First-principles data

- gaseous Y(NH2), name: amidoyttrium: binary-encounter-Bethe (BEB) theory on G0W0 levels//ωB97X-D3(BJ) (remark: not checked against measurements) electron-impact ionization rate coefficient (Maxwellian electrons, kT = 2 eV) 3.8e-15 m³/s, electron-impact ionization rate coefficient (Maxwellian electrons, kT = 3 eV) 1.4e-14 m³/s, electron-impact ionization rate coefficient (Maxwellian electrons, kT = 5 eV) 4.4e-14 m³/s, electron-impact ionization rate coefficient (Maxwellian electrons, kT = 10 eV) 1.2e-13 m³/s